First-principles data

* orthorhombic Pb3InRu2 (space group No. 69): r2SCAN meta-GGA average distance from Pb to its 10 nearest neighbors 3.099 Å